Simulation summary

[r²SCAN-D4//ωB97X-D3(BJ)] gas-phase dissociative electron attachment e⁻ + tBu-dad → (CH3)3CNCHCHNC(CH2)(CH3)2 + H⁻, parent molecule: 1,4-di-tert-butyl-1,4-diazabutadiene (remark: not checked against measurements): thermochemical threshold E_th(0 K) = 3.43 eV
[CCSD(T)//ωB97X-D3(BJ)] gas-phase dissociative ionization e⁻ + SbH2(OiPr) → SbH2 + OiPr⁺ (rearranged) + 2 e⁻ (remark: not checked against measurements): thermochemical threshold E_th(0 K) = 8.52 eV
[ωB97M-V//ωB97X-D3(BJ)] gas-phase dissociative ionization e⁻ + GeMe3(NSi2H6) → GeMe3 + NSi2H6⁺ (rearranged) + 2 e⁻ (remark: not checked against measurements): thermochemical threshold E_th(0 K) = 9.91 eV
[B2GP-PLYP-D3(BJ)//ωB97X-D3(BJ)] the gas-phase ion-pair formation e⁻ + IrCp(SMe2) → Ir(SMe2)⁺ + Cp⁻ + e⁻ (remark: not checked against measurements; a ground state's spin is unsure): thermochemical threshold E_th(0 K) = 8.85 eV
[PBE0-D3(BJ)//ωB97X-D3(BJ)] the gas-phase ion-pair formation e⁻ + SeCl3 → SeCl2⁺ + Cl⁻ + e⁻ (remark: not checked against measurements): thermochemical threshold E_th(0 K) = 6.90 eV
[PBE0-D3(BJ)//ωB97X-D3(BJ)] the gas-phase dissociative ionization e⁻ + Mo(C4H6)(CO)2 → Mo(C4H6)(CO) + CO⁺ + 2 e⁻, ligand: butadiene (remark: not checked against measurements): thermochemical threshold E_th(0 K) = 16.04 eV
[B2GP-PLYP-D3(BJ)//ωB97X-D3(BJ)] dissociative attachment process e + CHF2CF2 → F⁻ + C2HF3 in the gas phase, parent molecule: 1,1,2,2-tetrafluoroethyl radical (remark: not checked against measurements): thermochemical threshold E_th(0 K) = -0.83 eV
[B2GP-PLYP-D3(BJ)//ωB97X-D3(BJ)] Cl⁺ + Ca + 2e⁻ channel in the electron ionization of gas-phase CaCl (remark: not checked against measurements): thermochemical threshold E_th(0 K) = 17.01 eV
[PBE0-D3(BJ)//ωB97X-D3(BJ)] gas-phase ion-pair formation e⁻ + BH3(py) → BH2(py)⁺ + H⁻ + e⁻, py: pyridine (remark: not checked against measurements): thermochemical threshold E_th(0 K) = 8.41 eV
[B2GP-PLYP-D3(BJ)//ωB97X-D3(BJ)] the gas-phase dissociative ionization e⁻ + BH2(NH3) → BH2 + NH3⁺ + 2 e⁻ (remark: not checked against measurements): thermochemical threshold E_th(0 K) = 11.29 eV
[r²SCAN-D4//ωB97X-D3(BJ)] reaction GeCl3(NCO)(g) + e⁻ → GeCl2(NCO)⁺(g) + Cl(g) + 2e⁻ (remark: not checked against measurements): thermochemical threshold E_th(0 K) = 12.20 eV
[CCSD(T)//ωB97X-D3(BJ)] dissociative electron attachment to gas-phase InCl2(OSiH3) producing InCl2⁻ and SiH3O (remark: not checked against measurements): thermochemical threshold E_th(0 K) = 0.45 eV
[ωB97M-V//ωB97X-D3(BJ)] reaction RuI3(g) + e⁻ → RuI2⁺(g) + I(g) + 2e⁻ (remark: not checked against measurements; includes a large, rough spin-orbit shift; a ground state's spin is unsure): thermochemical threshold E_th(0 K) = 10.43 eV
[r²SCAN-D4//ωB97X-D3(BJ)] gas-phase dissociative electron attachment e⁻ + RhCp(C2Me2) → Rh(C2Me2)⁻ + Cp, C2Me2: 2-butyne (remark: not checked against measurements): thermochemical threshold E_th(0 K) = 3.29 eV
[r²SCAN-D4//ωB97X-D3(BJ)] the gas-phase dissociative ionization e⁻ + Sc(NH2)3 → Sc(NH2)2⁺ + NH2 + 2 e⁻ (remark: not checked against measurements): thermochemical threshold E_th(0 K) = 9.85 eV
[r²SCAN-D4//ωB97X-D3(BJ)] polar dissociation of an isolated MnCl(CO)3 molecule to MnCl(CO)2⁻ and CO⁺ by electron impact (remark: not checked against measurements; the double hybrid and the other functionals disagree; a ground state's spin is unsure): thermochemical threshold E_th(0 K) = 13.45 eV
[B2GP-PLYP-D3(BJ)//ωB97X-D3(BJ)] gas-phase dissociative ionization e⁻ + Si(OMe)2(OiPr) → Si(OMe)(OiPr)⁺ + OCH3 + 2 e⁻ (remark: not checked against measurements): thermochemical threshold E_th(0 K) = 11.08 eV
[CCSD(T)//ωB97X-D3(BJ)] polar dissociation of an isolated ZrCl3Br molecule to ZrCl3⁺ and Br⁻ by electron impact (remark: not checked against measurements): thermochemical threshold E_th(0 K) = 8.82 eV
[CCSD(T)//ωB97X-D3(BJ)] dissociative electron attachment to gas-phase GeH2(OH)2 producing GeH2(OH)⁻ and OH (remark: not checked against measurements): thermochemical threshold E_th(0 K) = 2.83 eV
[r²SCAN-D4//ωB97X-D3(BJ)] polar dissociation of an isolated CFBrI2 molecule to CBrI2⁺ and F⁻ by electron impact (remark: not checked against measurements): thermochemical threshold E_th(0 K) = 8.43 eV
[ωB97M-V//ωB97X-D3(BJ)] polar dissociation of an isolated HfFCl2 molecule to HfCl2⁺ and F⁻ by electron impact (remark: not checked against measurements): thermochemical threshold E_th(0 K) = 10.97 eV
[ωB97M-V//ωB97X-D3(BJ)] gas-phase ion-pair formation e⁻ + Sn(vinyl) → Sn⁺ + C2H3⁻ + e⁻ (remark: not checked against measurements): thermochemical threshold E_th(0 K) = 8.99 eV
[PBE0-D3(BJ)//ωB97X-D3(BJ)] dissociative attachment process e + GeOI → O + GeI⁻ in the gas phase (remark: not checked against measurements): thermochemical threshold E_th(0 K) = 2.54 eV
[r²SCAN-D4//ωB97X-D3(BJ)] gas-phase dissociative ionization e⁻ + HfBr(NMe2) → Hf(NMe2)⁺ + Br + 2 e⁻ (remark: not checked against measurements; the spin-orbit correction may lower a closed shell slightly too much): thermochemical threshold E_th(0 K) = 10.55 eV
[ωB97M-V//ωB97X-D3(BJ)] the gas-phase dissociative ionization e⁻ + MoSCl2 → MoCl2⁺ + S + 2 e⁻ (remark: not checked against measurements): thermochemical threshold E_th(0 K) = 13.10 eV
[B2GP-PLYP-D3(BJ)//ωB97X-D3(BJ)] gas-phase dissociative electron attachment e⁻ + Co(MeCp)(CO) → Co(CO) + MeCp⁻ (remark: not checked against measurements; spin-contaminated): thermochemical threshold E_th(0 K) = 2.34 eV
[B2GP-PLYP-D3(BJ)//ωB97X-D3(BJ)] gas-phase ion-pair production with cation rearrangement (e⁻ + (SiF3)2O → SiF3OSiF2⁺ + F⁻ + e⁻), parent molecule: hexafluorodisiloxane (remark: not checked against measurements): thermochemical threshold E_th(0 K) = 11.99 eV
[ωB97M-V//ωB97X-D3(BJ)] the gas-phase dissociative ionization e⁻ + ReO2F3 → ReOF3⁺ + O + 2 e⁻ (remark: not checked against measurements): thermochemical threshold E_th(0 K) = 15.15 eV
[B2GP-PLYP-D3(BJ)//ωB97X-D3(BJ)] gas-phase dissociative attachment (e + Rh(OAc)3 → OAc⁻ + Rh(OAc)2) (remark: not checked against measurements): thermochemical threshold E_th(0 K) = -0.13 eV
[r²SCAN-D4//ωB97X-D3(BJ)] dissociative attachment process e + ZrCl2Br2 → Br + ZrCl2Br⁻ in the gas phase (remark: not checked against measurements; a ground state's spin is unsure): thermochemical threshold E_th(0 K) = 2.95 eV
[PBE0-D3(BJ)//ωB97X-D3(BJ)] gas-phase dissociative electron attachment e⁻ + MoO2(NEt2) → MoO2⁻ + NEt2 (remark: not checked against measurements): thermochemical threshold E_th(0 K) = 1.74 eV
[ωB97M-V//ωB97X-D3(BJ)] gas-phase electron-impact dissociative ionization GaH3 + e⁻ → H⁺ + GaH2 + 2e⁻ (remark: not checked against measurements): thermochemical threshold E_th(0 K) = 16.86 eV